According to r²SCAN ΔSCF, a metal with a share of the trapped electrons at an O vacancy (charge 0) in amorphous In-Ga-Zn oxide (In:Ga:Zn = 2:1:2) (remark: not checked against measurements; a learned potential made the glass; some sites may ionize in a larger cell) has a core-level In 3d binding-energy shift (relative to its element's mean in the defect-free film, mean over 20 sites where that is In) of -0.34 eV, a core-level In 3d binding-energy shift (relative to its element's mean in the defect-free film, lowest of 20 sites where that is In) of -0.90 eV, a core-level In 3d binding-energy shift (relative to its element's mean in the defect-free film, highest of 20 sites where that is In) of 0.02 eV, a scatter (1σ) of the core-level In 3d binding-energy shift (over 20 sites where that is In) of 0.27 eV, a core-level In 3d binding-energy shift (relative to its element's mean in the defect-free film, mean over the 3 sites where it's bonded to 3 O) of -0.41 eV and a core-level In 3d binding-energy shift (relative to its element's mean in the defect-free film, mean over the 12 sites where it's bonded to 4 O) of -0.32 eV. At the r²SCAN+rVV10 level, a shorted capacitor of polar (Pca21) HfO2 (111) between Ru(0001) electrodes (10 cation planes thick, hcp Ru strained to fit the film, abrupt single-domain model, polarization counted from cubic fluorite, planes counted from the interface that the polarization points away from) (remark: not checked against measurements) shows a mean cation Bader charge in cation plane 7 of 2.66 e, a mean cation Bader charge in cation plane 8 of 2.66 e, a mean cation Bader charge in cation plane 9 of 2.66 e and a mean cation Bader charge in cation plane 10 of 2.52 e. According to RPBE ΔSCF on r²SCAN+rVV10 geometries, a C atom (bonded to O and Cr; one of 3 alike) of intact adsorbed Cr(CO)6 on O-precovered Ru(0001) (0.25 ML, hcp sites, 2×2) (coverage = 0.99/nm2) (remark: not checked against measurements; at best metastable, as a reacted form is lower) has a core-level C 1s binding-energy shift (relative to C bonded to O and Cr in gaseous Cr(CO)6, after adding the adsorbate-free surface's work function) of -2.14 eV. According to HSE06 on r²SCAN geometries, a Ga atom (bonded to 6 O; 3.31 Å from the defect) at an O vacancy with one H 2.5 Å away (charge -1; as H on metal; the missing O was bonded to 3 Ga; the metals nearest to the vacant site are Ga at 1.1 Å, Ga at 1.6 Å, Ga at 2.5 Å, Ga at 3.1 Å and Ga at 3.4 Å) in Ga2O3 with an amorphous structure (remark: such values missed their lab check; a learned potential made the glass; metals trap two of the electrons) has a quadrupole coupling C_Q of ⁷¹Ga of 8.8 MHz. According to DD-PBE0, an interstitial O2 molecule in amorphous Ga-Zn oxide (Ga:Zn = 2:1) (mean over sites beside voids, Fermi level at the conduction band minimum, against O2 gas) (remark: a learned potential made the glass; not checked against measurements, and a related check on crystals missed; without dispersion) has a formation energy (charge 0) of 0.70 eV, a formation energy (charge -1) of -0.85 eV and a formation energy (charge -2) of -2.26 eV. According to r²SCAN, an O atom (bonded to 4 In at 2.18 to 2.30 Å) in a-In–Ga–Zn–O with cation ratio In:Ga:Zn = 5:1:3 (quenched sample no. 5, free of defects) (remark: such values missed their lab check; a learned potential made the glass) has a quadrupole coupling C_Q of ¹⁷O of 1.39 MHz and a field-gradient asymmetry η of 0.39. At the PBEsol level, the band of the bend of CH bonded to two C (mixed with the bend of CH bonded to two C and Hf; the 7th highest in wavenumber of 7 such; one mode per cell) at the reacting site after the step O-H* + Hf(MeCp)2Me(OMe) → O-Hf(MeCp)2(OMe)* + CH4 on α-Al2O3(0001) (hydroxylated, bridging OH: 15.3 nm⁻²) (supercell cross-section 1.4 nm²) (remark: not checked against measurements; the product may have lower forms; rough, from few k-points) shows an infrared intensity (per cell, summed over both in-plane directions) of 13 km/mol. According to ωB97X-D3(BJ), the pre-reactive complex for the oxidative addition reaction RhCl(CO) + HF → RhHClF(CO) in the gas phase (total spin 1) has an entropy at 298 K and 1 bar relative to the separated reactants of -109.8 J/(mol K), a Cl-H distance (additional bond between the two reactants) of 2.08 Å, a Cl-H Mayer bond order (additional bond between the two reactants) of 0.14, a total Hirshfeld charge on the first reactant's atoms of 0.04 e and a net spin population on the first reactant's atoms of 1.96. At the r²SCAN+rVV10//rev-vdW-DF2 level, the surface reaction Mo(CO)3* → Mo(CO)2* + CO* on tetragonal MoSi2(110) (Mo/Si termination) (remark: this method puts whole depositions too far uphill) shows a reaction energy (each species adsorbed separately) of -0.53 eV. At the HISS level, V_Ga near the interface of Al2O3 with the As-terminated (001) face of In0.5Ga0.5As (8.3 Å from interface 1 toward the In0.5Ga0.5As bulk, top As-terminated (001) In0.5Ga0.5As/Al2O3 boundary, bonds to 4 As) (remark: one site in one model; the defect moves or rebonds away from this site; not converged with the cell's size; a broken-symmetry spin state; the same calculation in HSE06 missed its lab check) shows an effective correlation energy U (charge 0) of -0.33 eV and an effective correlation energy U (charge -1) of -0.43 eV. At the HSE06 level, a Si atom (bonded to 3 O at 1.61 to 1.65 Å and 1 Si at 2.37 Å; 1.4 Å from the defect's centre; 4.2 Å into the amorphous SiO2 from the interface) at an O vacancy (charge 0; 4.6 Å into the amorphous SiO2 from the interface) in a stack of monoclinic HfO2(001) film on an amorphous SiO2 substrate (remark: one small model of the interface) shows an intrinsic-atomic-orbital (IAO) charge of Si (ground state) of 1.40 e. At the PBEsol on HSE06 geometries level, Sc on Hf's site next to interstitial H in HfZrO4 [Pc] (polar orthorhombic phase, Hf and Zr in alternate (001) planes, charge -1, spin 1/2, about C1 symmetry, nucleus: Zr with 7 O at 2.05 to 2.25 Å, 3.54 Å from the atom with the most spin) (remark: hardly checked against measurements for such a metal; this charge is never the stable one; much of the isotropic part may be the PAW potential's error; the isotropic part is numerically unsure by about 3 MHz; the orbital term is left out, and may be large; the isotropic part lacks core polarization) shows an isotropic ⁹¹Zr hyperfine coupling a of -13.1 MHz. At the r²SCAN+rVV10 level, a β-Si3N4(10-10) slab, initially clean, following replacement of nitrogen by chlorine (2.3 N nm⁻², 3 Cl for each) (1.32 nm^2 surface supercell) (remark: a rebuilt layer, which a real surface needn't reach) shows a shift of the vacuum level from the unmodified surface (against the potential deep in the slab) of 0.16 eV. According to DD-PBE0 on HSE06 geometries, the Al_{Si}–F_{O} pair in zircon (ZrSiO4) (charge -1, spin 1/2, about Cs symmetry, nucleus: Zr with 7 O at 2.16 to 2.34 Å and 1 F at 2.25 Å, with the most spin) (remark: not checked against measurements) has a quadrupole coupling eQVzz/h of ⁹¹Zr of -53.8 MHz. At the BEEF-vdW on rescaled rev-vdW-DF2 geometries level, Ir substituting for one Ta atom at a depth of 4.6 Å in Ta(110) (remark: the same calculation in rev-vdW-DF2 missed its lab check on pure metals) shows a substitution energy (Ir taken from solid Ir, Ta returned to solid Ta) of -1.83 eV. According to PBEsol, wurtzite GaN with Gd on 33.3% of the cation sites ((0001) film at +3% biaxial strain, one quasi-random Ga32Gd16N48 cell, uniform polarization reversal through the layered hexagonal structure) has a spontaneous polarization (half the charge switched along c) of 92.5 μC/cm². According to r²SCAN, cubic BN (F-43m) with Ge on 1.56% of the N sites (1.3×10²¹ cm⁻³) (periodic array of neutral dopants, at the undoped r2SCAN lattice, a competing form, site symmetry -43m) (remark: not checked against measurements) has an energy relative to the preferred form with site symmetry 3m of 0.14 eV, a mean nearest-neighbor distance of Ge of 1.831 Å, a displacement of Ge from the lattice site of 0.00 Å and a magnetic moment per dopant of 1 μB. At the r²SCAN molecular dynamics level, the recoil ejection of SiBr from the surface of Br-modified H-Si(111) (originally one H on each top Si, 7.8 Br/nm² in place of H) (1.15 nm² cell, 0 K, one simulation of a 16.16 eV kick along the outward normal to the whole SiBr unit, which is anchored by 3 Si-Si bonds and whose Si sits 2.23 Å below the top atom) shows a rise of the SiBr (at 81.03 fs) of 3.54 Å, a rise of the SiBr (at 95.47 fs) of 4.05 Å and a rise of the SiBr (at 110.36 fs) of 4.56 Å. At the r²SCAN+rVV10 level, one NH3 molecule in amorphous-phase As2Se3 (remark: not checked against measurements; a learned potential made the glass; in some cells one of the path's saddles is unconfirmed, so the barrier may be too low, or a lower path may be missing, or counted from a lower form of the glass) shows a barrier to diffusion (highest point of the easiest path through the glass, relative to the lowest site, median over 5 cells) of 1.13 eV and a barrier to diffusion with zero-point energy (highest point of the easiest path through the glass, relative to the lowest site, median over 5 cells) of 1.09 eV. According to HSE06, K_{Al} in wurtzite AlN [No. 186] (charge +1, spin 3/2, about C3v symmetry, nucleus: Al with 4 N at 1.86 to 1.89 Å, 1.89 Å from the atom with the most spin, mean of 6 alike) (remark: a state with opposed spins is lower; the ground state is unsure; the sign means little, as η is near 1) has a quadrupole coupling eQVzz/h of ²⁷Al of 4.65 MHz and a field-gradient asymmetry η of 0.92. According to RPBE, Pd3Be [Cmcm] (remark: not checked against measurements) has a squared Drude plasma energy (along a) of 33.1 eV², a squared Drude plasma energy (along b) of 23.7 eV² and a squared Drude plasma energy (along c) of 18.6 eV². According to LC-ωPBE-D3(BJ)/SMD//B3LYP-D4, Si-H cleavage, SiH(GeH3)2-H cluster for SiGe, OH⁻ with N(CH3)4⁺, aqueous (extra explicit H2O: 3, etchant: 1 mol/L, preassociated, mechanism: associative, path: alternative to lowest found) (remark: this method missed its lab check) has a Gibbs energy barrier at 25 °C (largest rise from the reactants or any minimum reached first) of 77.2 kJ/mol. According to r²SCAN, an In atom (bonded to 6 O; 3.61 Å from the defect) at an O vacancy (charge +2; the missing O was bonded to 1 In and 3 Zn; nearest metals Zn at 1.6 Å, Zn at 2.2 Å, Zn at 2.2 Å, In at 3.2 Å and In at 3.3 Å) in amorphous indium-zinc oxide (1:2 In:Zn) (remark: not checked against measurements; a learned potential made the glass; includes a lasting rearrangement of the glass; without the cell's charged background, about 0.2 eV higher per unit of positive charge; with the core hole its sign may differ) has an initial-state In 1s binding-energy shift (relative to its element's mean in the defect-free film) of -0.26 eV and an initial-state In 1s binding-energy shift (relative to the same atom without the defect) of -0.06 eV. At the rev-vdW-DF2//r²SCAN+rVV10 level, the removal of one surface atom as H2O(g) on SrO-ended tetragonal SrTiO3(001) after HCl adsorption at 7.4 per nm² on the bare surface (1.21 nm^2 surface supercell) (remark: not checked against measurements; a rebuilt layer, which a real surface needn't reach; an upper bound) shows a removal energy (at the easiest site found, with any ligands taken from the surface) of 1.00 eV.